DFT results

formula  symmetry  theory  remark  highest zone-center phonon [cm⁻¹]
La2S2Te  P-3m1  SevenNet-0 (machine-learned potential)  without LO-TO splitting  208
FeSi-type RuSi  -  DFT (PBEsol)  without LO-TO splitting  447